| Crystal | Space group | Case | Method | Remark | Result |
|---|---|---|---|---|---|
| Sb4As3Br3 | P-1 | Te incorporated on the Br sublattice (TeBr) (next to 6 Sb), 1 in 9 | DFT-LDA | - | N(E) within ~0.4 eV of E_F 0.259 states/eV per atom |
| In4As2NSb | Pm | - | r2SCAN+D3(BJ) | - | N(E) within ~0.4 eV of E_F 0.111 states/eV per atom |
| Pb3C2Ge | P3m1 | B incorporated on the C sublattice (BC) (site 2 of 2), 25% B | PBE+D3(BJ) | - | N(E) within ~0.4 eV of E_F 0.252 states/eV per atom |
| WP(10-10) | P63mc | 7.8 Å film | WC | - | N(E) within ~0.4 eV of E_F 0.824 states/eV per atom |
| SnGe | P3m1 | neutral Cu interstitial, 24-atom cell | DFT (PBEsol) | - | N(E) within ~0.4 eV of E_F 0.145 states/eV per atom |
| WGeSi | Cm | - | WC | - | N(E) within ~0.4 eV of E_F 0.194 states/eV per atom |
| MoN | Amm2 | under -3% of biaxial strain in the (10-10) plane | r2SCAN+rVV10 | - | N(E) within ~0.4 eV of E_F 0.512 states/eV per atom |
| Ti2GeSi3 | C2 | - | DFT (PBEsol) | - | N(E) within ~0.4 eV of E_F 0.367 states/eV per atom |
| Pt6SiGe2 | P-6 | - | DFT (PBE) | - | N(E) within ~0.4 eV of E_F 0.217 states/eV per atom |
| SiC | I4/mmm | neutral Si vacancy, under +2% of biaxial strain in the (001) plane, 32-atom cell | DFT (PBE) | - | N(E) within ~0.4 eV of E_F 0.249 states/eV per atom |
| C54-TiSi2 | - | - | RPBE | - | N(E) within ~0.4 eV of E_F 0.366 states/eV per atom |
| La2FeAlO6 | R-3 | neutral Fe vacancy, 40-atom cell | DFT (PBEsol) | doubtful | N(E) within ~0.4 eV of E_F 0.265 states/eV per atom; spin polarization near the Fermi level -99.05 %; total spin moment m_s of the cell 6 Bohr magnetons; highest spin magnetic moment among all atomic sites 1.634 Bohr magnetons |
| Hf2VTiSi4 | Pm | W substituting for V, 1 in 4 | r2SCAN meta-GGA | - | N(E) within ~0.4 eV of E_F 0.434 states/eV per atom |
| TiCrC2 | R-3m | neutral Ti-on-Cr antisite (TiCr), 28-atom cell | r2SCAN meta-GGA | - | N(E) within ~0.4 eV of E_F 0.484 states/eV per atom |
| Hf2Ti3CN4 | R3m | - | rSCAN | - | N(E) within ~0.4 eV of E_F 0.327 states/eV per atom |
| Pd4ZrSi | P-6 | - | DFT (PBEsol) | - | N(E) within ~0.4 eV of E_F 0.413 states/eV per atom |